Task: estimate the r2SCAN meta-GGA result for the (210) surface plane of beryllium scandium sulfide BeSc₂S₄ [Fd3̄m].
Answer: surface formation energy 0.74 J/m2

Q: What does a fit to the RPA's screening (on r2SCAN's bands) give for Be3TeS2 [Cmc21]?
A: The reciprocal screening length is 1.29 Å⁻¹.

Task: estimate the r2SCAN meta-GGA result for Hg2InPb [P4/mmm].
Answer: average volume per atom 26.7 A^3/atom

Q: What does r2SCAN+U give for Pb2TiVO6 [Pmm2]?
A: The largest local moment is 0.71 Bohr magnetons, the saturation magnetization is 0.00 T and the magnetic energy difference ΔE = E_other − EFM (lowest-energy other order) is -14 meV per magnetic atom.

Task: estimate the r2SCAN+rVV10 result for the (102) surface of BeCdAs4 [Pc] (remark: may be polar).
Answer: surface formation energy 0.70 J/m2

Q: What does r2SCAN+DMFT at 600 K with a fixed double counting give for Mn₃SbN [P4̄m2] (double counting: fixed, bands: r2scan, kelvin: 600)?
A: The change in resistivity ρ on lowering the assumed scattering rate from Γ to Γ/10 is 2 %, the paramagnetic-state power factor at 600 K from dynamical mean-field theory is 0.2 μW/(cm K²) and the κel (DMFT, PM phase, T = 600 K) is 7.3 W/mK.

Task: estimate the HSE06+TS (on r2SCAN+U+rVV10's structures, with its gain from restacking) result for the vanadium fluoride VF₂ [P3̄m1] (scheme: MBD-FI, parts: layers).
Answer: exfoliation energy from HSE06 with the Tkatchenko–Scheffler correction 34.9 meV Å⁻²

Task: estimate the Boltzmann equation in r2SCAN+rVV10 result for ordered NiW₀.₅Mo₀.₅Se₂Cl₂ [P6̄m2] (temperature: 300).
Answer: r2SCAN+vdW average phonon linewidth-to-frequency ratio at 300 K 0.6 % and r2SCAN BTE coherent share of κ_lat at 300 K 0.49 %

Task: estimate the r2SCAN meta-GGA result for the lithium nickel indium oxide Li₂NiIn₂O₅ [C2/c].
Answer: net magnetization 0.00 μB/atom

Q: What does Boltzmann equation in the hybrid HSE06 give for La₂O₂(O₂) [C2/m]?
A: The off-diagonal share of the lattice thermal conductivity at 300 K in an HSE06 BTE calculation is 2.42 %, the anisotropy factor κ_lat(max)/κ_lat(min) at T = 300 K from the BTE with the HSE06 hybrid functional is 1.55, the lattice thermal conductivity along the least conductive direction at 300 K (BTE, HSE06) is 5.93 W/mK, the average phonon linewidth-to-frequency ratio at 300 K from the Boltzmann transport equation with HSE06 is 2.16 %, the orientationally averaged κph at T = 300 K from the BTE with HSE06 force constants is 7.89 W/mK and the directionally averaged HSE06 κL at 300 K with 20 nm grains is 3.4 W/mK.

Task: estimate the r2SCAN+rVV10 result for RbSbTeSe [P1].
Answer: K0 13 GPa

Task: estimate the the Boltzmann equation for a metal (on r2SCAN's electron-phonon coupling, with PBEsol's spin-orbit correction) result for intermetallic Ir₈ZnAl₇ [Pm3̄m] (spin-orbit: if heavy).
Answer: resistivity due to phonon scattering at 300 K, calculated with the r2SCAN functional and any correction for spin-orbit interaction 2.34 μΩ cm, r2SCAN electron-phonon resistivity at 300 K in the lowest-resistivity direction, including any SOC correction 2.34 μΩ cm, ρ_max/ρ_min over directions (r2SCAN, SOC-corrected where applicable) 1.00, r2SCAN electron mean free path at 300 K, including any spin-orbit correction 134.4 nm, Drude relaxation time at 300 K 112.8 fs and ρ(300 K) for 8 nm × 8 nm wire (r2SCAN, SOC-corrected where applicable) 37.1 μΩ cm